| Crystal | Space group | System | Functional | Remark | Result |
|---|---|---|---|---|---|
| B8 aluminum arsenide | - | magnesium substitutional on aluminum, 1 in 18 | PBEsol | - | D(E) averaged from about 0.4 eV below to about 0.4 eV above EF 0.279 states/eV per atom |
| BaMn₃As₃ | P6₃/m | - | HSE06 | - | D(E) averaged from about 0.4 eV below to about 0.4 eV above EF 0.446 states/eV per atom; degree of spin polarisation around EF -14.99 %; maximum local spin moment 3.364 μB |
| AgCuAl6 | Fm-3m | neutral O interstitial, 32-atom cell | r²SCAN | - | D(E) averaged from about 0.4 eV below to about 0.4 eV above EF 0.338 states/eV per atom |
| Mo3Re2S10 | Cm | neutral Mo vacancy (site 1 of 3), 30-atom cell | r²SCAN+SOC | doubtful: the average over energy may be far from the value at the Fermi level itself, and can even change the other way | D(E) averaged from about 0.4 eV below to about 0.4 eV above EF 0.269 states/eV per atom |
| GaAlNAs | P222₁ | neutral arsenic vacancy, 32-atom cell | r²SCAN+D3(BJ)-ATM | - | D(E) averaged from about 0.4 eV below to about 0.4 eV above EF 0.132 states/eV per atom |
| Cu2NiZnTe4 | I-42m | P substituting for Te, 1 in 16 | r²SCAN | - | D(E) averaged from about 0.4 eV below to about 0.4 eV above EF 0.677 states/eV per atom |
| MgPd9Cu2 | P4/mmm | neutral Mg-on-Pd antisite (site 1 of 4), 48-atom cell | HSE06 | - | D(E) averaged from about 0.4 eV below to about 0.4 eV above EF 0.592 states/eV per atom |
| LaNiGe₃ | I4mm | silicon substitutional on germanium (5-fold site), 1 in 15 | PBEsol | - | D(E) averaged from about 0.4 eV below to about 0.4 eV above EF 0.278 states/eV per atom |
| Ti₄P₃ | I4̄3d | - | r²SCAN | - | D(E) averaged from about 0.4 eV below to about 0.4 eV above EF 0.664 states/eV per atom |
| WV₃Se₈ | - | neutral selenium vacancy (site 3 of 4) in a sheet, 36-atom cell | r²SCAN | - | D(E) averaged from about 0.4 eV below to about 0.4 eV above EF 0.221 states/eV per atom; degree of spin polarisation around EF -19.48 %; total spin magnetic moment of the cell 9 μB; maximum local spin moment 1.082 μB |
| La2Pd3InSn4 | P-4m2 | neutral In-on-Sn antisite (site 1 of 3), 30-atom cell | HSE12s | - | D(E) averaged from about 0.4 eV below to about 0.4 eV above EF 0.324 states/eV per atom |
| CaMg₄Pd₂ | P4₂/mnm | tin substitutional on magnesium, 1 in 16 | HSE12s | - | D(E) averaged from about 0.4 eV below to about 0.4 eV above EF 0.350 states/eV per atom |
| Pd₈AuZn₂ | Immm | aluminum substitutional on zinc, 1 in 6 | r²SCAN | - | D(E) averaged from about 0.4 eV below to about 0.4 eV above EF 0.828 states/eV per atom |
| Ba3Ir4In4 | I-42m | neutral N interstitial, 33-atom cell | HSE06 | - | D(E) averaged from about 0.4 eV below to about 0.4 eV above EF 0.520 states/eV per atom |
| Zr₃Ti₃Au₂ | Pmm2 | neutral gold vacancy (site 1 of 2), 32-atom cell | r²SCAN+SOC | - | D(E) averaged from about 0.4 eV below to about 0.4 eV above EF 1.058 states/eV per atom |
| Ba₂Pt₃ZnSi₄ | P4̄m2 | neutral zinc on the platinum site (5-fold site), 30-atom cell | GAM | - | D(E) averaged from about 0.4 eV below to about 0.4 eV above EF 0.444 states/eV per atom |